DFT results

* Sn3GeO6 [R3, no. 146], N on the O site (N_O): the study of a defect (r2SCAN+rVV10, against HSE06's band edges, with one trapped carrier's self-interaction removed) defect formation energy (DFE) with EF at the center of the band gap, under defect-favoring growth conditions 1.43 eV
* Mg3HfSn4I18 [C2, no. 5], (001) surface plane: DFT (r2SCAN) ionization potential 5.90 eV